Calculated properties

V<sub>3</sub>MgY<sub>4</sub>O<sub>12</sub> [P-1, No. 2]
functional: r2SCAN+U
largest spin moment within a sphere: 1.48 μB

KRbCs<sub>2</sub>F<sub>4</sub> [P2/m, No. 10]
functional: r²SCAN
field gradient Vzz (Rb): 3.54 ×10²¹ V/m²
field gradient's asymmetry (Rb): 0.38
quadrupole coupling size (Rb): 11.4 MHz
highest NQR line (Rb): 5.85 MHz
field gradient Vzz (K): 1.11 ×10²¹ V/m²
field gradient's asymmetry (K): 0.26

Ac<sub>2</sub>TlNaTe<sub>4</sub> [P2/m, No. 10]
functional: r2SCAN+rVV10
nearest neighbours (Ac–Te): 3.31 Å
nearest neighbours (Na–Te): 3.39 Å
nearest neighbours (Tl–Te): 3.43 Å

La<sub>6</sub>GeP<sub>2</sub>S<sub>3</sub> [C2/m, No. 12]
functional: r2SCAN+rVV10
absorption of a small sphere in water (400 to 700 nm): 12 μm²/μm³
absorption of a small sphere in water (700 to 1350 nm): 15 μm²/μm³

V8Os [I4/mmm]
functional: r²SCAN
states at the Fermi level per eV per atom of its element (V 3d): 1.19
states at the Fermi level per eV per atom of its element (Os 5d): 0.25

Bi<sub>2</sub>LaK<sub>3</sub>S<sub>6</sub> [C2/m, No. 12]
functional: r2SCAN+rVV10
electron mass (along a): 0.58 m_e
electron mass (along b): 0.60 m_e
electron mass (normal to the ab plane): 14 m_e

WY<sub>3</sub>C<sub>3</sub> [Cmcm, No. 63]
functional: r²SCAN
nearest neighbours (W–C): 1.95 Å
nearest neighbours (Y–C): 2.49 Å

AgCsB<sub>2</sub>Cl<sub>8</sub> [P-3, No. 147]
functional: HSE06
theoretical least direct gap: 5.81 eV
theoretical band gap with spin-orbit coupling: 5.67 eV

YCoNi2Ga4 [R-3m]
functional: r²SCAN
states at the Fermi level per eV per atom of its element (Y 4d): 0.59
states at the Fermi level per eV per atom of its element (Co 3d): 0.67
states at the Fermi level per eV per atom of its element (Ni 3d): 0.44
states at the Fermi level per eV per atom of its element (Ga 4s): 0.029
states at the Fermi level per eV per atom of its element (Ga 4p): 0.24

CrCoRuGa [F-43m]
functional: r²SCAN
states at the Fermi level per eV per atom of its element (Cr 3d): 0.13
states at the Fermi level per eV per atom of its element (Co 3d): 0.080
states at the Fermi level per eV per atom of its element (Ru 4d): 0.061
states at the Fermi level per eV per atom of its element (Ga 4s): 0.004
states at the Fermi level per eV per atom of its element (Ga 4p): 0.017

WVP<sub>2</sub> [Pmc2<sub>1</sub>, No. 26]
functional: r²SCAN
mean Bader charge (V): 1.17 e
mean Bader charge (W): 0.87 e
mean Bader charge (P): -1.02 e

K8Pd3H8 [C2/m]
functional: r²SCAN
mean Bader basin volume (K): 24.1 Å³
mean Bader basin volume (Pd): 37.0 Å³
mean Bader basin volume (H): 13.8 Å³

In<sub>7</sub>La [Fm-3m, No. 225]
functional: r²SCAN
colour CIELAB (L*): 92
colour CIELAB (a*): 0.00
colour CIELAB (b*): 4
colour CIELAB (C*): 4

TlBiMn2O6 [R3]
functional: r2SCAN+U
electron mass (in the ab plane): 0.91 m_e
electron mass (along c): 1.2 m_e

Ni<sub>3</sub>LiGe [Cmcm, No. 63]
functional: r²SCAN
colour CIELAB (L*): 81
colour CIELAB (a*): -1
colour CIELAB (b*): 7
colour CIELAB (C*): 7

Pd<sub>2</sub>BaP<sub>3</sub> [P2<sub>1</sub>/c, No. 14]
functional: r²SCAN
r2SCAN gap without the coupling: 0.05 eV

MoTaZr [Imma, No. 74]
functional: r²SCAN
mean Bader basin volume (Zr): 15.7 Å³
mean Bader basin volume (Ta): 20.4 Å³
mean Bader basin volume (Mo): 21.5 Å³

K<sub>3</sub>VO<sub>8</sub> [I-42m, No. 121]
functional: r2SCAN + spin-orbit coupling
valence spin splitting: 0.00 meV
conduction spin splitting: 0.00 meV

C<sub>3</sub>H<sub>2</sub>KN<sub>5</sub>O<sub>5</sub> [P2<sub>1</sub>/c, No. 14]
functional: r2SCAN+rVV10 shifted to the HSE06 gap
refractive index at long wavelengths: 1.80
electronic permittivity: 3.23
refractive index at 589 nm: 1.87
birefringence at long wavelengths: 0.255
birefringence at 589 nm: 0.263
Abbe number: 13

Co<sub>5</sub>Cr<sub>2</sub>V [I4/mmm, No. 139]
functional: r²SCAN
resistivity times mean free path along worst axis: 73.7 ×10⁻¹⁶ Ω m²

Bi<sub>2</sub>Sn<sub>2</sub>Po<sub>5</sub> [P-3m1, No. 164]
functional: r2SCAN+rVV10
electrons per atom (filled shells, Bi 6p): 2.8
band centre from the Fermi level (filled shells, Bi 6p): -3.41 eV
electrons per atom (filled shells, Po 6p): 4.2
band centre from the Fermi level (filled shells, Po 6p): -2.66 eV

GaRhV<sub>2</sub> [I4/mmm, No. 139]
functional: r²SCAN
remark: metallic, and in good metals electrons carry most of the heat
bulk over shear modulus: 2.13
longitudinal sound speed: 6.22 km/s
transverse sound speed: 3.34 km/s
mean sound speed: 3.73 km/s
Debye temperature: 467 K
minimum lattice thermal conductivity: 1.3 W/(m K)

InPt<sub>3</sub>Ca<sub>2</sub>Si<sub>4</sub> [P-4m2, No. 115]
functional: r²SCAN
reflectance (450 nm): 36 %
reflectance (550 nm): 46 %
reflectance (633 nm): 56 %
reflectance (650 nm): 58 %

Li2ZnRhF8 [Cmmm]
functional: r²SCAN
mean Bader basin volume (Li): 3.0 Å³
mean Bader basin volume (Zn): 9.1 Å³
mean Bader basin volume (Rh): 10.4 Å³
mean Bader basin volume (F): 13.4 Å³